{"compound": "Ca4AuGa", "space_group": "C2/c", "method": "r²SCAN", "n(Au 5d) per atom summed over filled states": 9.8, "centre of gravity of the occupied Au 5d states with respect to the Fermi energy [eV]": -4.88, "n(Ga 4s) per atom summed over filled states": 1.7, "centre of gravity of the occupied Ga 4s states with respect to the Fermi energy [eV]": -5.80, "n(Ga 4p) per atom summed over filled states": 3.7, "centre of gravity of the occupied Ga 4p states with respect to the Fermi energy [eV]": -1.10}
{"compound": "ordered Na0.5Li0.5LaTi2O6", "space_group": "P1", "method": "r²SCAN", "E_form [eV/atom]": -3.32}
{"compound": "C2HAgN4O2", "space_group": "P21/c", "method": "r2SCAN+rVV10", "mean Bader effective charge Q_B of Ag [e]": 0.67, "mean Bader effective charge Q_B of C [e]": 1.25, "mean Bader effective charge Q_B of O [e]": -0.49, "mean Bader effective charge Q_B of N [e]": -0.59, "mean Bader effective charge Q_B of H [e]": 0.19}
{"compound": "C15H17N3O", "space_group": "P-1", "method": "r2SCAN+rVV10", "average Bader volume of C [Å³]": 9.2, "average Bader volume of H [Å³]": 5.9, "average Bader volume of O [Å³]": 17.3, "average Bader volume of N [Å³]": 14.8}
{"compound": "Ge1 O6 Ti2", "space_group": "P42/mnm", "method": "r2SCAN shifted to the HSE06 gap", "n(E ⊥ c) at 589 nm": 2.32, "refractive index for 589 nm light polarised parallel to the c-axis": 2.49}
{"compound": "Hg1 Pb2 Y1", "space_group": "P4/mmm", "method": "r²SCAN", "average Bader volume of Y [Å³]": 17.7, "average Bader volume of Hg [Å³]": 28.4, "average Bader volume of Pb [Å³]": 30.2}
{"compound": "Cu4 Na1 Sb2", "space_group": "R-3m", "system": "Mössbauer signal from 121Sb nuclei", "method": "r²SCAN", "Sb isomer shift relative to InSb [mm/s]": 0.55, "electric quadrupole interaction parameter eQV_zz for antimony [mm/s]": 1.91, "electric field gradient V_zz at Sb [×10²¹ V/m²]": -4.36, "asymmetry parameter η of the Sb EFG tensor": 0.00}
{"compound": "Fe4Al", "space_group": "I4/m", "method": "r²SCAN", "site-resolved magnetic moment (Fe) [Bohr magnetons]": 2.69, "site-resolved magnetic moment (Al) [Bohr magnetons]": -0.12}